compound, space group, case, theory, "r_min(Ru–As), charge state q = +1 [Å]", "Ru off-site displacement, q = +1 [Å]", "r_min(Ru–As), charge state q = 0 [Å]", "Ru off-site displacement, q = 0 [Å]", "r_min(Ru–As), charge state q = -1 [Å]", "Ru off-site displacement, q = -1 [Å]"
ordered AlSb0.125As0.875, No. 216, "point defect Ru_Al, ordered alloy, 16e site, first shell of 3 As and 1 Sb atoms, mean neighbour distance 2.49 Å", HSE06 hybrid DFT, 2.38, 0.06, 2.39, 0.11, 2.43, 0.15